Simulation summary

Formula; Space group; System; Method; Remark; Result
Al6CuPt; P4/mmm; -; EAM (force field); -; volume per atom 15 A^3/atom
zincblende GeSi; -; -; DFT-PBE; -; "a-axis lattice constant 5.600 Å; volumetric mass density 3.810 g cm⁻³; mean nearest-neighbour (NN) spacing 2.425 Å; Ge–neighbour distance averaged over the 4 closest atoms 2.425 Å"
BiLa4Sb; I4mm; As substituting for Sb, 1 of 5 replaced; DFT-PBE; -; density of states within about 0.4 eV of the Fermi energy 1.202 states/eV per atom
Al3NiRu; I4mm; (1 1 0) slab, 6.5 Å slab; DFT-PBEsol; -; "mean nearest-neighbour (NN) spacing 2.474 Å; z_max − z_min of the slab's atomic positions 4.606 Å; shortest interatomic contact 2.357 Å"
SeTe4Zn5; Imm2; (1 0 0) slab, 4.2 Å slab; PBE+D3; -; ionization potential (IP) 5.4 eV
C3GeSi3Sn; R3m; -; DFT-PBEsol; -; K0 139 GPa
CdSb2; Pna21; (1 0 0) slab, 5.7 Å slab; DFT (r2SCAN); -; specific surface energy 0.3 J/m2
Ag6BrClCr2O8; P4mm; -; PET-MAD-S 1.6 (machine-learned potential); -; K0 60 GPa
Sb2Te3; -; neutral Sb on the Te site (3-fold site) in a sheet, Sb-rich, in-plane εxx = εyy = -2%, 45 atoms per cell; PW91; doubtful: it includes the strain energy of another functional's geometry; formation energy 0.7 eV
HfW; Pm-3m; (1 1 0) slab, 14.0 Å slab; DFT (r2SCAN); -; computed band gap 0.0 eV
AsNbPTa; Imm2; (0 1 0) slab, 10.2 Å slab; DFT-PBE; doubtful: it includes the strain energy of another functional's geometry; specific surface energy 2.5 J/m2
AlBN2; Pmc21; neutral vacancy on the N sublattice (next to 2 Al and 2 B), supercell of 64 atoms; DFT (r2SCAN); -; "computed largest gap near EF 1.794 eV; computed energy gap between occupied and unoccupied states 0.930 eV"